rock-salt PbSe (Fm-3m), neutral Se vacancy, 32-atom cell, Pb-rich
functional: GGA-PBE
remark: doubtful
ΔEf: 1.05 eV

W4SSe7 (P3m1), neutral Se vacancy (site 4 of 7), 36-atom cell, from the pure elements
functional: PET-MAD-S 1.6 (machine-learned potential)
remark: doubtful: it includes the strain energy of another functional's geometry
ΔEf: 3.11 eV